First-principles data

crystal & symmetry & system & method & result & measured \\
\hline
CaMgCd intermetallic & No. 187 & - & DFT-r2SCAN & theoretical density 3.62 g/cc; atomization energy per atom 1.84 eV/atom; D(EF) 0.699 per eV per atom & - \\
nickel chromium sulfide (NiCr2S4) & No. 12 & - & r2SCAN+rVV10 & theoretical density 4.35 g/cc; formation energy ΔEcp relative to the most competing phases -6 meV atom⁻¹; atomization energy per atom 4.44 eV/atom & - \\
LiUSiO5 & No. 62 & - & DFT-r2SCAN & theoretical density 5.30 g/cc; formation energy ΔEcp relative to the most competing phases 6 meV atom⁻¹; atomization energy per atom 6.37 eV/atom & - \\
In2TeSe2 & No. 8 & - & r2SCAN+rVV10 & theoretical density 5.73 g/cc; formation energy ΔEcp relative to the most competing phases 10 meV atom⁻¹; atomization energy per atom 3.22 eV/atom & - \\
WOSBr & No. 5 & - & r2SCAN+rVV10 & theoretical density 6.37 g/cc; formation energy ΔEcp relative to the most competing phases 28 meV atom⁻¹; atomization energy per atom 5.24 eV/atom & - \\
lithium metatitanate & No. 36 & - & DFT-r2SCAN & theoretical density 2.76 g/cc; formation energy ΔEcp relative to the most competing phases 70 meV atom⁻¹; atomization energy per atom 5.53 eV/atom & Li2TiO3 (C2/c): density 3.42 g/cm³ \\
strontium rhodium arsenide (SrRhAs) & No. 198 & - & DFT-r2SCAN & theoretical density 6.33 g/cc; formation energy ΔEcp relative to the most competing phases -48 meV atom⁻¹; atomization energy per atom 4.37 eV/atom; D(EF) 0.23 per eV per atom & - \\
PbFCl-type barium hydride chloride & - & - & DFT-PBEsol & theoretical density 4.33 g/cc & density 4.15 g/cm³ (PbFCl type) \\
KBr2(ClO2) & C2 & - & DFT-r2SCAN & theoretical density 2.58 g/cc; formation energy ΔEcp relative to the most competing phases 273 meV atom⁻¹; atomization energy per atom 2.23 eV/atom & - \\
yttrium oxide bromide & No. 129 & - & vdW-DF3-opt2 & theoretical density 5.17 g/cc; formation energy ΔEcp relative to the most competing phases -100 meV atom⁻¹ & - \\
nickel zirconium sulfide (NiZrS2) & No. 156 & - & DFT-r2SCAN & theoretical density 5.23 g/cc; formation energy ΔEcp relative to the most competing phases -6 meV atom⁻¹; atomization energy per atom 5.44 eV/atom; D(EF) 0.03 per eV per atom & - \\
antiperovskite Cr3GaN & - & non-spin-polarized & DFT-r2SCAN & theoretical density 7.29 g/cc; atomization energy per atom 3.73 eV/atom; D(EF) 0.991 per eV per atom & - \\
thallium iridium sulfide (TlIrS2) & No. 166 & - & r2SCAN+rVV10 & theoretical density 9.49 g/cc; atomization energy per atom 4.47 eV/atom; D(EF) 0.063 per eV per atom & - \\
mercury cadmium sulfide (HgCd3S4) & No. 12 & - & r2SCAN+rVV10 & theoretical density 5.86 g/cc; atomization energy per atom 2.66 eV/atom & - \\
yttrium osmium silicide (Y2OsSi2) & No. 12 & - & DFT-r2SCAN & theoretical density 7.13 g/cc; formation energy ΔEcp relative to the most competing phases -6 meV atom⁻¹; atomization energy per atom 6.00 eV/atom; D(EF) 0.40 per eV per atom & - \\
α-molybdic anhydride & No. 62 & - & r2SCAN+rVV10 & theoretical density 4.83 g/cc; atomization energy per atom 5.71 eV/atom & density 4.696 g/cm³ (299 K), cohesive energy 2136 kJ/mol (orthorhombic, atomization energy at 0 K) \\
Ta2WMo intermetallic & No. 225 & - & DFT-PBEsol & theoretical density 16.23 g/cc; D(EF) 0.63 per eV per atom & - \\
Sr3TbHg3Tl intermetallic & No. 166 & - & DFT-r2SCAN & theoretical density 8.55 g/cc; formation energy ΔEcp relative to the most competing phases 24 meV atom⁻¹; D(EF) 0.45 per eV per atom & - \\
nickel iron germanide (Ni2FeGe) & No. 123 & - & DFT-r2SCAN & theoretical density 8.84 g/cc; atomization energy per atom 4.60 eV/atom; D(EF) 0.343 per eV per atom & - \\
WMoO6 & P4mm & - & r2SCAN+D4 & theoretical density 5.59 g/cc; formation energy ΔEcp relative to the most competing phases 40 meV atom⁻¹ & - \\
CsGaS2-mC16 & - & - & r2SCAN+rVV10 & theoretical density 3.67 g/cc; formation energy ΔEcp relative to the most competing phases 26 meV atom⁻¹; atomization energy per atom 3.75 eV/atom & - \\
SrPt2Al2 intermetallic & No. 139 & - & DFT-PBEsol & theoretical density 9.07 g/cc; D(EF) 0.45 per eV per atom & - \\
antimonyl bromide & No. 12 & - & r2SCAN+D4 & theoretical density 4.91 g/cc; formation energy ΔEcp relative to the most competing phases 15 meV atom⁻¹ & - \\
Hg2Zn2(SO4)3 & No. 9 & - & r2SCAN+rVV10 & theoretical density 5.48 g/cc; formation energy ΔEcp relative to the most competing phases 46 meV atom⁻¹; atomization energy per atom 3.91 eV/atom & - \\
Bi2GeSe4 & No. 166 & - & r2SCAN+rVV10 & theoretical density 7.08 g/cc; formation energy ΔEcp relative to the most competing phases 27 meV atom⁻¹; atomization energy per atom 3.21 eV/atom & - \\
TmMgZn2 intermetallic & No. 225 & - & DFT-r2SCAN & theoretical density 7.15 g/cc; formation energy ΔEcp relative to the most competing phases -22 meV atom⁻¹; D(EF) 0.32 per eV per atom & - \\
Y3Ag5 & P-62m & - & DFT (LDA) & theoretical density 7.90 g/cc; D(EF) 0.69 per eV per atom & - \\
potassium samarium copper arsenide (KSmCu2As2) & No. 194 & - & DFT-r2SCAN & theoretical density 5.79 g/cc; formation energy ΔEcp relative to the most competing phases 30 meV atom⁻¹; D(EF) 0.25 per eV per atom & - \\
HfSi & Cmcm & - & DFT-r2SCAN & theoretical density 10.16 g/cc; D(EF) 0.22 per eV per atom & HfSi (FeB type, Pnma): density 10.27 g/cm³ \\
magnesium zirconium ruthenium hydride (MgZr2RuH4) & No. 123 & - & DFT-PBEsol & theoretical density 6.04 g/cc; D(EF) 0.12 per eV per atom & - \\
praseodymium metaborate & No. 15 & - & DFT-r2SCAN & theoretical density 4.33 g/cc; formation energy ΔEcp relative to the most competing phases -1 meV atom⁻¹ & - \\
Li2GeN2 & No. 122 & - & DFT-r2SCAN & theoretical density 3.82 g/cc; atomization energy per atom 3.89 eV/atom & - \\